DFT results

Task: estimate the r2SCAN+rVV10, from the Fermi surface result for LuCo3B2 (space group P6/mmm).
Answer: mean plasma frequency 3.52 eV

Task: estimate the PBE, from the Fermi surface result for Bi4In4Cs3 (space group #139).
Answer: mean plasma frequency 3.31 eV

Task: estimate the r2SCAN, from the Fermi surface result for NbTeSe (space group #156).
Answer: mean plasma frequency 3.88 eV

Q: What does r2SCAN, from the Fermi surface give for W5SiB2 (space group I4/mcm)?
A: The mean plasma frequency is 5.02 eV.

Task: estimate the PBEsol, from the Fermi surface result for ZrSc3 (space group #194).
Answer: mean plasma frequency 2.93 eV

Task: estimate the PBE, from the Fermi surface result for Nb2BP (space group #194).
Answer: mean plasma frequency 3.36 eV

Task: estimate the r2SCAN+rVV10, from the Fermi surface result for Os2Ca2I (space group #194).
Answer: mean plasma frequency 2.21 eV

Q: What does r2SCAN, from the Fermi surface give for hexagonal tungsten bronze W3KO9 (space group #191)?
A: The mean plasma frequency is 3.58 eV.

Task: estimate the r2SCAN, from the Fermi surface result for PtYGe (space group #62).
Answer: mean plasma frequency 4.05 eV

Q: What does r2SCAN+rVV10, from the Fermi surface give for Nb5B8S2 (space group #164)?
A: The mean plasma frequency is 4.05 eV.

Q: What does r2SCAN+rVV10, from the Fermi surface give for WNbO2Br4 (space group #8)?
A: The mean plasma frequency is 2.47 eV.

Q: What does r2SCAN, from the Fermi surface give for Hf2SiAs3 (space group #115)?
A: The mean plasma frequency is 3.87 eV.

Task: estimate the r2SCAN, from the Fermi surface result for Al6VTa (space group #123).
Answer: mean plasma frequency 1.47 eV

Task: estimate the r2SCAN, from the Fermi surface result for YAuIn (space group P-62m).
Answer: mean plasma frequency 3.37 eV

Task: estimate the r2SCAN, from the Fermi surface result for GaMgBa (space group #62).
Answer: mean plasma frequency 2.64 eV

Task: estimate the r2SCAN+rVV10, from the Fermi surface result for Cu3P (space group P63/mmc).
Answer: mean plasma frequency 2.67 eV

Q: What does r2SCAN+rVV10, from the Fermi surface give for In5CaN2 (space group #164)?
A: The mean plasma frequency is 4.10 eV.

Q: What does r2SCAN, from the Fermi surface give for MnPdCuSn (space group R-3m)?
A: The mean plasma frequency is 5.74 eV.

Q: What does r2SCAN, from the Fermi surface give for Cd4Sc3Pa (space group #229)?
A: The mean plasma frequency is 2.99 eV.

Task: estimate the PBEsol, from the Fermi surface result for CaIrB2 (space group Pnma).
Answer: mean plasma frequency 2.78 eV

Q: What does r2SCAN, from the Fermi surface give for B20 CoSi (space group P213)?
A: The mean plasma frequency is 0.88 eV.

Q: What does r2SCAN+rVV10, from the Fermi surface give for NbLa3Sb5 (space group #193)?
A: The mean plasma frequency is 2.76 eV.

Q: What does r2SCAN, from the Fermi surface give for Pt3Th (space group #221)?
A: The mean plasma frequency is 2.18 eV.

Task: estimate the r2SCAN, from the Fermi surface result for Y5RuGa (space group P-1).
Answer: mean plasma frequency 1.52 eV